At the HSE06 hybrid DFT level, the point defect O(N) (site 1 of 2) in calcium silicon nitride [Pna2_1, no. 33] (1 of 16 replaced) shows a computed largest gap near E_F of 4.419 eV and a computed energy gap between occupied and unoccupied states of 0.000 eV. As measured, undoped CaSiN2 (orthorhombic, Pbca) has an optical gap of 4.16 eV (powder, diffuse reflection spectrum). At the BEEF-vdW level, K2Sr2STe2 [Immm, no. 71] shows a hole effective mass (harmonic mean over directions) of 0.514 mₑ. According to HSE06 hybrid DFT, a film with its surfaces parallel to the (0001) planes of CaAu3Zn3 (thickness t ≈ 10 Å (ordered-cell indices), La substitution at the outermost Ca sites) (remark: doubtful) has a DOS within ~0.2 eV of E_F of 0.251 states/eV per atom. According to OFR2, Sc4Mo4B3C3 [P-1, no. 2] has a DOS within ~0.4 eV of E_F of 0.486 states/eV per atom. At the DFT (PBEsol) level, KRh2As2 [I4/mmm, no. 139] shows a DOS within ~0.2 eV of E_F of 0.321 states/eV per atom. At the PET-OMAD-S (machine-learned potential) level, Ga4AlSb5 [I-4, no. 82] shows a bulk modulus B_0 of 49 GPa. According to r2SCAN meta-GGA, the TaFeGe (10-10) surface [P-62m, no. 189] (21.4 Å thick film) has a magnetic moment per atom of 0.7 μB per atom. According to PET-OMat-S (machine-learned potential), the (110) surface of Nb2WCrC2 [P4mm] (4.4 Å film) has a surface energy σ of 2.1 J m⁻². According to r2SCAN meta-GGA, the Sc5Ir4Ga (110) surface [P4/mmm, no. 123] (6.8 Å thick film) has a ⟨d_NN⟩ of 2.728 Å, a slab thickness d between the centres of the outermost atoms of 4.730 Å and a shortest interatomic contact of 2.615 Å. According to r2SCAN+rVV10, the NiHfAs2 (001) surface [Pnma, no. 62] (19.4 Å thick film) has a surface energy σ of 1.6 J m⁻². At the r2SCAN meta-GGA level, Ca2Bi3 [C2/m] shows a shortest interatomic contact of 3.242 Å. At the optB88-vdW level, BaCaAsP [P3m1] (remark: doubtful: it includes the strain energy of another functional's geometry) shows a BaCaAs2–BaCaP2 mixing energy (P-6m2 endmembers as reference) of 8.420 meV atom⁻¹. According to DFT (PBEsol), the LaRuFeP2 (100) surface [I-4m2, no. 119] (7.8 Å thick film) has a work function of 4.1 eV. At the HSE03 level, the point defect Va(Sn)^{0} in La2Ga2Sn [P4/mbm, no. 127] (periodic cell with 30 atoms) shows a DOS within ~0.4 eV of E_F of 0.571 states/eV per atom. At the DFT (PBEsol) level, RbKScSbTe4 [P2/m, no. 10] shows a transverse sound velocity v_t of the polycrystalline aggregate of 1.915 km/s and a Debye temperature from elastic wave velocities of 195.4 K. At the r2SCAN+rVV10 level, the Sr3CoC3N3 (0001) surface [P6_3/m, no. 176] (8.0 Å thick film) shows an electron affinity of 1.8 eV.